Computed values

DFT (PBEsol) predicts that AgInTeSe (I212121) has a volume per atom of 30.1 Å³ per atom.